DFT results

formula	symmetry	system	method	work function Φ [eV]
Ta2HfSc3N6	Cmcm	(310) slab	DFT-r2SCAN	3.24
Zr4C3N	R-3m	(01-18) slab	r2SCAN+rVV10	3.35